r²SCAN+rVV10 predicts that Te substituting for Sb (site 2 of 2) in a sheet of InSbSe (1 in 12) (remark: doubtful: it includes the strain energy of another functional's geometry) has a ΔE_sub of 0.72 eV.

HSE06 gives As(Te) (site 2 of 7) in monoclinic Zn₃Hg₂Cd₂Te₇ (space group Cm) (1 in every 21 substituted) (remark: doubtful: it includes the strain energy of another functional's geometry) a ΔE_sub of 1.55 eV.

r2SCAN gives Nb(Ti) in cubic Mn₄MoTi (space group F4̄3m) (1 in every 4 substituted) a ΔE_sub of 0.34 eV.

HSE06 predicts that Hf(Zr) (site 2 of 3) in tetragonal Al₂Zr₃ (space group P4₂/mnm) (1 in every 24 substituted) (remark: doubtful: it includes the strain energy of another functional's geometry) has a ΔE_sub of 0.17 eV.

r2SCAN gives Au(Hg) in stannite SnHgCu₂S₄ (1 in every 4 substituted) a ΔE_sub of 0.65 eV.

LDA predicts that substitutional K on the Rb site in cubic Rb₂PdI₆ (space group Fm-3m) (sublattice concentration 1/8) has a ΔE_sub of 0.25 eV.

r2SCAN predicts that As(Ge) (site 2 of 3) in rhombohedral Sn₃Si₄Ge₇ (space group R3) (1 in every 14 substituted) (remark: doubtful: the k-mesh, or the interpolation on it, may be too coarse) has a ΔE_sub of 0.52 eV.

HSE06 gives Si(Al) (site 4 of 4) in tetragonal Al₃P₂As (space group P4̄m2) (1 in every 24 substituted) a ΔE_sub of 2.15 eV.